Simulation summary

reaction Pt(CH3)2(cod)* + O* → Pt(cyclo[CH2CH2CHCHCH2CHCHCH])(CH3)2* + OH* on Pt(111), cod: 1,5-cyclooctadiene by RPBE//rev-vdW-DF2 (remark: this method puts whole depositions too far uphill; an adsorbate's ring lies on the surface, and has nearly left its metal) -> reaction energy with each species adsorbed separately -0.39 eV
near-interface Ga dangling bond backed by three As, Al2O3 on In0.5Ga0.5As(110), 1.2 Å into the In0.5Ga0.5As from interface 1, the upper (110) face of In0.5Ga0.5As against Al2O3, total charge 0, reaction: Ga• + H2 → Ga-H + H by r2SCAN + transition-state theory with a kT/h prefactor (remark: one path at one site in one model; the released atom ends up bonded, not free; not checked against measurements) -> log10 of the forward rate constant (s⁻¹) from the ZPE-corrected barrier at 125 °C 7.1, log10 of the forward rate constant (s⁻¹) from the ZPE-corrected barrier at 400 °C 9.7
amorphous ternary oxide containing indium and zinc in a mole ratio of 5 to 1, O atom (bonded to 4 In; 3.58 Å from the defect) at interstitial H (charge +1; as a hydroxyl; nearest metals Zn at 2.5 Å, Zn at 2.5 Å, In at 2.7 Å, In at 2.7 Å and In at 2.8 Å) by LAK on r2SCAN geometries (remark: such values missed their lab check; a learned potential made the glass; the sign means little, as η is near 1) -> nuclear quadrupole coupling constant C_Q of ¹⁷O 1.02 MHz
amorphous Ga-Zn oxide (Ga:Zn = 1:5), O atom (neighbours Zn at 1.91 Å (which has 4 O), Zn at 1.98 Å (4 O), Zn at 1.98 Å (4 O), Zn at 2.04 Å (4 O)), defect-free, quenched sample 4, 1 eV broadening, energy scale calibrated to ZnO's measured peak by LAK with a full core hole on r2SCAN geometries (remark: not checked against measurements; a learned potential made the glass) -> O K-edge XANES peak height (absolute cross section, peak 1 of 3) 0.86 Mb, O K-edge absorption cross section at the 2nd of 3 peaks 0.92 Mb, oxygen K-edge X-ray absorption cross section at peak 3 of 3 0.42 Mb